{"compound": "o-hafnium oxide", "space_group": "#29", "system": "Ti substituting for Hf, charge +2, spin 1, about C1 symmetry, nucleus: O with 1 Ti at 1.91 Å and 2 Hf at 2.23 to 2.54 Å, 2.78 Å from the atom with the most spin", "method": "PBEsol on HSE06 geometries", "remark": "a lower, rearranged state exists; the electron may be partly the host's own", "¹⁷O Fermi contact term [MHz]": -15.7, "anisotropic ¹⁷O hyperfine coupling constant b (A∥ = a + 2b) [MHz]": -32.0, "CQ(¹⁷O) [MHz]": -5.81, "Voronoi spin population of the atom [electrons]": 0.426}